Computed values

Within r²SCAN+rVV10, Ag substituting for Mo in free-standing monolayer 2H-MoSe$_{2}$ (remark: a lower bound, as the guest's own compounds aren't counted; not checked against measurements) is found to have an energy of formation when neutral, molybdenum-rich, taking silver from its fcc crystal of 5.60 eV and an energy of formation when neutral, selenium-rich, taking silver from its fcc crystal of 3.55 eV.

Within r²SCAN+rVV10, Cr_Mo with adjacent adsorbed H in monolayer 2H-MoTe$_{2}$ without substrate (remark: the same atoms are lower as another defect; not checked against measurements) is found to have a formation energy when neutral (from bcc Cr, H2 gas and bcc Mo) of 1.63 eV.